Task: estimate the rVV10 result for tetragonal Mg2InGa [P4/mmm].
Answer: mean density of states in a window of roughly ±0.4 eV centred on EF 0.391 states/eV per atom

Task: estimate the HSE12s result for Zn2Ag3 [C2/m] (remark: doubtful: the k-mesh, or the interpolation on it, may be too coarse).
Answer: mean density of states in a window of roughly ±0.4 eV centred on EF 0.225 states/eV per atom

Task: estimate the optB88-vdW result for L12 PdCu3.
Answer: mean density of states in a window of roughly ±0.4 eV centred on EF 0.374 states/eV per atom

Q: What does HSE give for an Ir-on-Cu substitution (Ir_Cu) (site 1 of 3) in triclinic Cu2C3S3 [P-1] (1 in 8) (remark: doubtful: the cells may be in different spin or electronic states, so their differences needn't come from the stated change)?
A: The mean density of states in a window of roughly ±0.4 eV centred on EF is 0.127 states/eV per atom.

Q: What does LDA give for δ-Pd2Al3?
A: The mean density of states in a window of roughly ±0.4 eV centred on EF is 0.238 states/eV per atom.

Q: What does BEEF-vdW give for orthorhombic Sr2Pt3NiAl4 [C222]?
A: The mean density of states in a window of roughly ±0.4 eV centred on EF is 0.528 states/eV per atom.

Q: What does GGA-PBEsol give for a neutral Au-on-Zr antisite in HfZrAuAg [P4mm] (32-atom cell)?
A: The mean density of states in a window of roughly ±0.4 eV centred on EF is 0.568 states/eV per atom.

Task: estimate the r²SCAN result for cubic Ir8NbSn15 [F-43m].
Answer: mean density of states in a window of roughly ±0.4 eV centred on EF 0.375 states/eV per atom

Q: What does HSE give for a Pb-on-Si substitution (Pb_Si) in tetragonal Sr5Ge2Si [I4/mcm] (1 in 4)?
A: The mean density of states in a window of roughly ±0.4 eV centred on EF is 0.346 states/eV per atom.

Task: estimate the GGA-PBEsol result for SrPbZnReO6 [I-4].
Answer: mean density of states in a window of roughly ±0.4 eV centred on EF 0.427 states/eV per atom, spin polarisation near the Fermi level 46.32 %, maximum spin magnetic moment on a single atom 0.718 μ_B and enthalpy of mixing ΔH_mix from the I4/m end members Sr2ZnReO6 and Pb2ZnReO6 0.906 meV/atom

Task: estimate the r2SCAN+D3(BJ) result for monoclinic ZrSn3TeS7 [Pm].
Answer: mean density of states in a window of roughly ±0.4 eV centred on EF 0.115 states/eV per atom

Q: What does GGA-PBEsol give for triclinic Ti7AlO12 [P1]?
A: The mean density of states in a window of roughly ±0.4 eV centred on EF is 0.567 states/eV per atom, the spin polarisation near the Fermi level is 15.64 % and the maximum spin magnetic moment on a single atom is 0.554 μ_B.

Task: estimate the vdW-DF2 result for NpCo2Si2 [I4/mmm] (remark: not the ground state).
Answer: mean density of states in a window of roughly ±0.4 eV centred on EF 1.258 states/eV per atom, spin polarisation near the Fermi level 50.59 % and maximum spin magnetic moment on a single atom 3.391 μ_B

Q: What does BEEF-vdW give for a neutral Cu monovacancy (V_Cu) (site 3 of 3) in monoclinic LaNi6Cu6 [C2/m] (26-atom cell)?
A: The mean density of states in a window of roughly ±0.4 eV centred on EF is 0.847 states/eV per atom.

Task: estimate the GGA-PBEsol result for monoclinic Ti3Nb3Ta2C6 [Pm].
Answer: mean density of states in a window of roughly ±0.4 eV centred on EF 0.413 states/eV per atom and enthalpy of mixing ΔH_mix from the Cmcm end members Ti3TaC3 and Nb3TaC3 -13.95 meV/atom

Task: estimate the r2SCAN+SOC result for an Ir-on-Ge substitution (Ir_Ge) in tetragonal Hf3Ge2 [P4/mbm] (1 in 12).
Answer: mean density of states in a window of roughly ±0.4 eV centred on EF 0.628 states/eV per atom